First-principles data

cubic Pb3La4 (I-43d) | PBEsol | density of states within about 0.4 eV of the Fermi energy 0.692 states/eV per atom
orthorhombic PbCdTi2 (Pmmm), Al_{Cd}, 1 in 8 | r²SCAN | density of states within about 0.4 eV of the Fermi energy 0.774 states/eV per atom
monoclinic ordered Ge1.25Si0.75C (Pm), Si_{C}^{×} (site 3 of 4), 24-atom cell | PBE | density of states within about 0.4 eV of the Fermi energy 0.069 states/eV per atom
trigonal W2NbTaC4 (P3m1), V_{C}^{×} (next to 3 Nb and 3 W), 32-atom cell | PBEsol | density of states within about 0.4 eV of the Fermi energy 0.347 states/eV per atom
cubic ordered Sn0.125Ge0.875 (P-43m) | GFN1-xTB (tight binding) | density of states within about 0.4 eV of the Fermi energy 0.067 states/eV per atom
rocksalt tantalum monocarbide (Fm-3m) | PBE | density of states within about 0.4 eV of the Fermi energy 0.322 states/eV per atom
tetragonal niobium monocarbide (NbC) (I4/mmm), Ti_{Nb}, under -0.8% of biaxial strain in the (001) plane, 1 in 16 | rev-vdW-DF2 | density of states within about 0.4 eV of the Fermi energy 0.351 states/eV per atom
cubic Si4Ge3C (P-43m), In_{Si}, 1 in 16 | SCAN | density of states within about 0.4 eV of the Fermi energy 0.150 states/eV per atom